Crystal; Case; Functional; Remark; Gibbs energy of the second transition state relative to the separated reactants (H transfer, 25 °C) [kJ/mol]; Gibbs energy of the third transition state relative to the separated reactants (2 H transfers, 25 °C) [kJ/mol]
acid hydrolysis of the Si–N bond in the silicon nitride cluster model Si(NH2)3-NH2 by H3O⁺ in aqueous solution; 6 further explicit waters, etchant at 1 mol/L, associative path; PBE0-D3(BJ)/SMD//B3LYP-D4; "this method missed its lab check; in ωB97M-V/SMD it lies below a neighboring minimum, so is no barrier from that side"; -26.8; -29.2